With transition-state theory on rev-vdW-DF2//r²SCAN+rVV10, we obtain for the reaction O-AsCl2* + H2O → O-AsCl(OH)* + HCl (co-reactant's ligand exchange; following O-H* + AsCl3 → O-AsCl2* + HCl; the grafted As is bonded to one O of the surface) on α-cristobalite SiO2(101) with 4.9 single silanols per nm² (1.63 nm² cell) (remark: r2SCAN+rVV10 missed its lab check on barriers; a higher saddle may lie on the way; the products lie above the transition state) a log10 of the pseudo-first-order rate constant (s⁻¹) for reaction of a free site with the gas at 1 Torr and 100 °C of -1.5, a log10 of the pseudo-first-order rate constant (s⁻¹) for reaction of a free site with the gas at 1 Torr and 200 °C of -0.9, a log10 of the pseudo-first-order rate constant (s⁻¹) for reaction of a free site with the gas at 1 Torr and 300 °C of -0.4, a log10 of the pseudo-first-order rate constant (s⁻¹) for reaction of a free site with the gas at 1 Torr and 400 °C of -0.1, a log10 of the rate constant (s⁻¹) for reaction from the adsorbed state at 100 °C of 0.0 and a log10 of the rate constant (s⁻¹) for reaction from the adsorbed state at 200 °C of 2.6.